| Crystal | Symmetry | Case | Method | Remark | Result |
|---|---|---|---|---|---|
| initially bare bixbyite In2O3(111), after adsorbing 10.1 HBr per nm² | - | 1.78 nm² cell | HSE06//r2SCAN+rVV10 | a rebuilt layer, which a real surface needn't reach | shift of the vacuum level from the unmodified surface (against the potential deep in the slab) 1.79 eV |
| tetragonal (P42/nmc) ZrO2 with La on 6.25% of the cation sites and Nb on 6.25% of the cation sites | - | clamped to the polar phase's (001) plane at 0% biaxial strain, in its own lowest orientation, one quasi-random Zr28La2Nb2O64 cell | r2SCAN+rVV10 | - | effective coordination number of O 3.0; mean bond length of O 2.137 Å |
| adsorbate-free Ir (111) facet | - | surface Ir atom (bonded to 9 Ir, and to Cl of the adsorbate; level with the adsorbate-free surface's top heavy atom; one of 6 alike) beside reacted SOCl2 (split into OS (on Ir) and 2 × Cl (on Ir)), adsorption density 0.98 nm⁻² | PBEsol ΔSCF on r2SCAN+rVV10 geometries | other products may be lower | core-level Ir 4f7/2 binding energy (from the Fermi level, calibrated to one measured line) 60.46 eV; core-level Ir 4f7/2 binding-energy shift (relative to the substrate's own line) -0.35 eV |
| Mo(110)-(2×1)-O (θ = 1/2, 3-fold hollow sites) | - | F atom (bonded to Si; F-Si 1.57 Å; one of 2 alike) of intact adsorbed SiF4, adsorption density 0.89 nm⁻² | RPBE ΔSCF on r2SCAN+rVV10 geometries | its lab check passed, but had no case like this; partly dissociated, with a bond stretched by over 18%; at best metastable, as a reacted form is lower | core-level F 1s binding energy (from the Fermi level, calibrated to one measured line) 686.13 eV |
| first transition state in the aqueous oxidation of the Si-Si bond of Si(OH)-Si at a corner of a ten-atom cage cut from silicon and capped with H, as on a (111) face (a cluster model of silicon) by peracetic acid | - | 3 further explicit waters, etchant at 1 mol/L, multistep oxidation; at this point: Si-O forms and 2 H transfers | ωB97M-V/SMD//B3LYP-D4 | - | Si-Si Wiberg bond order (bond to the leaving group) 0.81; intrinsic atomic orbital charge on the central Si 0.69 e; intrinsic atomic orbital charge on the leaving Si 0.08 e; Si-O Wiberg bond order (forming bond) 0.28 |
| gas-phase dissociative ionization e⁻ + InH3(NMe3) → InH2(NMe3) + H⁺ + 2 e⁻ | - | - | PBE0-D3(BJ)//ωB97X-D3(BJ) | not checked against measurements | thermochemical threshold energy at 0 K 16.69 eV |
| first transition state in the aqueous cleavage of the Si-N bond of Si(NHSiH3)F2-NHSiH3 (a cluster model of silicon nitride) by acid hydrolysis with H3O⁺ | - | 3 further explicit waters, etchant at 1 mol/L, associative path; at this point: Si-O forms | B3LYP-D4/C-PCM | - | Si-N distance (bond to the leaving group) 1.788 Å; magnitude of the imaginary frequency 34 cm-1; Si-O distance (forming bond) 2.894 Å; angle between the forming bond and the bond to the leaving group 67 degrees |
| rutile TiO2 | P42/mnm | interstitial W | DD-RSH-CAM | this charge state isn't settled | distance from the W atom to its nearest neighbour, O (charge +1) 2.00 Å; distance from the W atom to its nearest neighbour, O (charge 0) 2.00 Å |
| Si | - | substitutional nitrogen (N_Si), charge -1, atom: Si with 3 Si at 2.32 to 2.33 Å, 3.1 Å from the defect | PBEsol ΔSCF on r2SCAN geometries | such values missed their lab check; one k-point can split like atoms by about 0.3 eV; the frozen core may make Si's shifts 10 to 20% too large | core-level Si 2p binding-energy shift (relative to the perfect crystal) -1.15 eV |
| an isolated pair of neutral Mg and Tc atoms | - | lowest electronic state found, positive if the Tc end is positive | scalar-relativistic r2SCAN | - | dipole moment (1.8 Å apart) 0.22 D; dipole moment (2 Å apart) -0.08 D; dipole moment (2.2 Å apart) -0.34 D; dipole moment (2.4 Å apart) 0.17 D |
| gaseous Hf(Si(OSiH3)3)Cl3 | - | - | ωB97X-D3(BJ) | - | dipole moment 1.79 D |
| α-quartz SiO2 | - | fluorine-fluorine pair (F_O–F_O), charge 0, atom: F with 1 Si at 1.58 Å, part of the defect | PBEsol ΔSCF on r2SCAN geometries | such values missed their lab check, which had only other elements | core-level F 1s binding-energy shift (relative to F on O's site at charge +1) -3.70 eV |
| elementary step cyclo[CH(SiI2)CHCHCHCH]* → C5H5* + SiI2* on TiSi(210) (Si termination, cell axes b < c < a) | - | - | harmonic transition-state theory on r2SCAN+rVV10//rev-vdW-DF2 | the same calculation in rev-vdW-DF2 missed its lab check on barriers; close to its periodic image, so may depend on the cell's size; the saddle is mainly another motion than the bond's breaking; further bonds break past the saddle | log10 of the forward rate constant in s⁻¹ (200 °C) 9.6; log10 of the forward rate constant in s⁻¹ (300 °C) 10.2; log10 of the forward rate constant in s⁻¹ (400 °C) 10.6 |
| CuAl2 | I4/mcm | B on the Cu site | RPBE | not checked against measurements | formation energy relative to that of B's most stable site (extreme Cu-rich limit, where a native defect costs no energy) 0.72 eV; formation energy relative to that of B's most stable site (extreme Al-rich limit, where a native defect costs no energy) 0.00 eV; formation energy relative to that of B's most stable site (chemical potentials midway between their two extremes) 0.35 eV |
| a 6-layer stack of WS2 in AbA BcB AbA BcB AbA BcB stacking | - | sites lettered from the bottom, anions in capitals | HSE06 on r2SCAN+rVV10 geometries | not checked against measurements | share of the valence band maximum on layer 6 from the bottom 3 %; conduction band minimum relative to the vacuum above (at K) -3.851 eV; share of the conduction band minimum on layer 1 from the bottom 0.00 %; share of the conduction band minimum on layer 2 from the bottom 0.00 %; share of the conduction band minimum on layer 3 from the bottom 50 %; share of the conduction band minimum on layer 4 from the bottom 0.00 % |
| a-Si3N4 with 4.3 NH2/nm² and 4.3 NH/nm² | - | 1-hexyne adsorbed, 1.16 nm² surface unit cell | transition-state theory on rev-vdW-DF2//r2SCAN+rVV10 | not checked against measurements; one patch of a glass that a learned potential made; the slab has a lower form | Arrhenius activation energy of molecular desorption (250 °C) 0.60 eV; log10 of the rate constant of molecular desorption in s⁻¹ (150 °C) 10.0; log10 of the rate constant of molecular desorption in s⁻¹ (250 °C) 11.4; log10 of the rate constant of molecular desorption in s⁻¹ (350 °C) 12.3; log10 of the rate constant of molecular desorption in s⁻¹ (450 °C) 12.9 |